Computed values

With DFT-r2SCAN, we obtain for SnS$_{2}$ (space group Fd-3m, cubic) an incompressibility of 45 GPa. In experiments on SnS2 (berndtite, P-3m1), the bulk modulus is 29 GPa (single crystal, linear P-V fit to 5 GPa, static compression).
With DFT-PBEsol, we obtain for CaIrGaAl (space group R3m, rhombohedral) an incompressibility of 76 GPa.
Calculations on SnNi$_{2}$Se$_{2}$S (space group C2/m, monoclinic) with SevenNet-l3i5 (machine-learned potential) yield an incompressibility of 45 GPa.
Calculations on Rb$_{2}$RuI$_{6}$ (space group Fm-3m, cubic) with MACE-MPA-0 (machine-learned potential) yield an incompressibility of 8 GPa.
Calculations on ordered ScCo$_{2}$Mg$_{0.5}$Zn$_{0.5}$ (space group Amm2, orthorhombic) with DFT-PBEsol yield an incompressibility of 135 GPa.
Calculations on Ge2SbTe4 (space group C2/m) with PET-OMat-S (machine-learned potential) yield an incompressibility of 28 GPa.
With DFT-PBEsol, we obtain for Ag$_{2}$CdSiS$_{3}$Te (space group Cm, monoclinic) an incompressibility of 55 GPa.
With PET-MAD-S 1.6 (machine-learned potential), we obtain for Sc6Sb5Te (space group C2/m) an incompressibility of 63 GPa.
Calculations on FeCo$_{6}$Ga$_{3}$ (space group P2$_{1}$/m, monoclinic) with SevenNet-l3i5 (machine-learned potential) yield an incompressibility of 185 GPa.
Calculations on hexagonal perovskite NiBaO3 with DFT-r2SCAN yield an incompressibility of 99 GPa.
With DFT-PBEsol, we obtain for ScAg$_{2}$InO$_{4}$ (space group P-3m1, trigonal) an incompressibility of 131 GPa.
With PET-OMat-S+D3(BJ) (machine-learned potential), we obtain for SrCa$_{5}$Se$_{6}$ (space group C2/m, monoclinic) an incompressibility of 49 GPa.
With DFT-r2SCAN, we obtain for CoPd$_{2}$PtSe$_{6}$ (space group R-3, rhombohedral) an incompressibility of 73 GPa.
With DFT-PBEsol, we obtain for ordered Ga$_{0.75}$Al$_{0.25}$P$_{0.5}$Sb$_{0.5}$ (space group R3m, rhombohedral) an incompressibility of 63 GPa.
With rVV10, we obtain for CdSn$_{3}$At$_{8}$ (space group Pm, monoclinic) an incompressibility of 18 GPa.
With SevenNet-l3i5 (machine-learned potential), we obtain for ordered AcLa$_{2}$O$_{4}$I$_{0.5}$Br$_{0.5}$ (space group I4/mmm, tetragonal) an incompressibility of 60 GPa.
Calculations on Hf$_{3}$Cr$_{3}$As$_{2}$P (space group P-6, hexagonal) with MACE-MPA-0 (machine-learned potential) (remark: doubtful: it relaxed to a cell whose proportions differ from the given one's by over 8%) yield an incompressibility of 156 GPa.
With DFT-r2SCAN, we obtain for BaAg$_{4}$Zn (space group P-6m2, hexagonal) an incompressibility of 63 GPa.
Calculations on TiNbCN (space group P-6m2, hexagonal) with HISS yield an incompressibility of 264 GPa.
Calculations on Zr$_{2}$AuGe$_{2}$ (space group P4/mbm, tetragonal) with DFT (LDA) yield an incompressibility of 151 GPa.
With DFT-PBEsol, we obtain for Pt$_{4}$PdAu (space group P4/mmm, tetragonal) an incompressibility of 253 GPa.
With PET-OMAD-S (machine-learned potential), we obtain for Ru$_{4}$RhAl$_{5}$ (space group P4/mmm, tetragonal) an incompressibility of 201 GPa.
With DFT-PBEsol, we obtain for AlZn2SbO6 (space group R3) an incompressibility of 203 GPa.
Calculations on Ca$_{2}$ScPd$_{3}$ (space group P4/mmm, tetragonal) with PET-OMAD-S (machine-learned potential) yield an incompressibility of 69 GPa.